Q: What does HSE06 give for ErTlSe2 (R-3m) (remark: 4f levels left out)?
A: The computed band gap is 1.6 eV.

Task: estimate the HSE06 result for K2TbScTe4 (P2/m) (remark: 4f levels left out).
Answer: computed band gap 1.7 eV